First-principles data

LAK on r²SCAN geometries run on InGaZnO₄ with an amorphous structure, O atom (bonded to 2 In, 1 Ga and 1 Zn; 3.10 Å from the defect) at interstitial H (charge +1; as a hydroxyl; nearest metals Zn at 2.2 Å, Zn at 2.4 Å, In at 2.5 Å, Ga at 2.7 Å and Ga at 2.8 Å) (remark: such values missed their lab check; a learned potential made the glass) finished: C_Q (e²qQ/h) of ¹⁷O = 2.57 MHz